DFT results

formula & symmetry & case & theory & result \\
\hline
lutetium scandium oxide LuScO$_3$ & P6$_3$/mmc & La dopant on a Sc site (La$_{Sc}$), 1 in 6 & HSE06 hybrid DFT & unit-cell edge length a 3.564 Å; unit-cell parameter c 12.53 Å; average bond length at the dopant site (5 nearest neighbors) 2.279 Å; relative variation of the volume per atom 3.982 % \\
Pt3In2 & P63/mmc & Ge substituting for Pt, 1 in 24 & HSE06 hybrid DFT & average DOS within approximately ±0.4 eV of the Fermi level 0.215 states/eV per atom \\
rubidium silver rhodium chloride Rb$_2$AgRhCl$_6$ & Fm$\bar{3}$m & (110) facet, 10.5 Å film & HSE06 hybrid DFT & theoretical bandgap 1.65 eV \\
elpasolite K$_2$NaCrF$_6$ & - & neutral vacancy on the K sublattice (V$_{K}$), 30-atom cell & r2SCAN meta-GGA & average outward relaxation of the first-neighbor shell around the defect 0.070 Å; maximum host-atom displacement 0.114 Å \\